First-principles data

With DFT-HSE06, we obtain for GaSO3H (#2) a theoretical band gap of 5.8 eV.
Calculations on a Cr4Rh4Ni5(110) slab (#87) (19.4 Å thick film) with DFT-r2SCAN yield a theoretical band gap of 0.0 eV.
Calculations on a BaPdO3(100) slab (#12) (14.6 Å thick film) with HISS yield a theoretical band gap of 4.1 eV.
Calculations on Y3PtAl3Ge2 (P-62m) with HISS+SOC yield a theoretical band gap of 0.0 eV.